Calculated properties

| Crystal | System | Functional | Remark | Result |
|---|---|---|---|---|
| SiMe3(NHSiMe3) adsorbed on dried amorphous SiO2, with strained, exposed Si and 1.4 free OH per nm² | intact molecule, surface coverage 0.69 nm^-2 | r²SCAN+rVV10 | one small patch, and a learned potential made the glass; the surface is metastable, as it has a lower form | deformation energy of the substrate 1.28 eV; deformation energy of the adsorbate 0.60 eV; interaction energy (E_int) of the distorted fragments, adsorbate and surface -3.61 eV; E_ads,nl (nonlocal dispersion part of the adsorption energy) -0.61 eV |
| MeSH adsorbed on hydroxylated α-Al2O3(0001), with 15.3 bridging OH per nm² | intact molecule, surface coverage 0.73 nm^-2 | r²SCAN+rVV10 | - | deformation energy of the substrate 0.03 eV; deformation energy of the adsorbate 0.01 eV; interaction energy (E_int) of the distorted fragments, adsorbate and surface -0.53 eV; E_ads,nl (nonlocal dispersion part of the adsorption energy) -0.19 eV; zero-point energy change upon adsorption (ΔZPE) 0.04 eV; highest harmonic wavenumber of the adsorbate 3138 1/cm |
| acetic acid adsorbed on Si(111), with one CH3 on each top Si atom | intact molecule, surface coverage 0.87 nm^-2 | r²SCAN+rVV10 | - | deformation energy of the substrate 0.00 eV; deformation energy of the adsorbate 0.00 eV; interaction energy (E_int) of the distorted fragments, adsorbate and surface -0.28 eV; E_ads,nl (nonlocal dispersion part of the adsorption energy) -0.16 eV |
| Hf(NMe2)4 adsorbed on aminated monoclinic HfO2(001), with 3.8 bridging NH2 and 3.8 bridging OH per nm² | intact molecule, surface coverage 0.95 nm^-2 | r²SCAN+rVV10 | the surface is metastable, as it has a lower form; at best metastable, as a reacted form is lower in r2SCAN+rVV10 | deformation energy of the substrate 1.04 eV; deformation energy of the adsorbate 2.80 eV; interaction energy (E_int) of the distorted fragments, adsorbate and surface -5.34 eV; E_ads,nl (nonlocal dispersion part of the adsorption energy) -1.15 eV |